Computed values

Compound	Space group	Case	Method	Remark	Isotropic ⁶⁹Ga hyperfine coupling a [MHz]	Axial ⁶⁹Ga hyperfine coupling b (A∥ = a + 2b) [MHz]
wurtzite GaN	P63mc	Fe replacing Ga neighboring a N interstitial, charge 0, spin 2, about Cs symmetry, nucleus: Ga with 4 N at 1.93 to 1.96 Å, 3.18 Å from the atom with the most spin, mean of 2 alike	HSE06	the isotropic part lacks core polarization	5.92	0.93
monoclinic Ga2O3	-	Tc replacing Ga, charge +3, spin 1/2, on the Ga site with 4 O at a mean 1.84 Å, about Cs symmetry, nucleus: Ga with 6 O at 1.91 to 2.20 Å, 3.49 Å from the atom with the most spin, mean of 2 alike	PBEsol on HSE06 geometries	the isotropic part lacks core polarization	3.19	0.47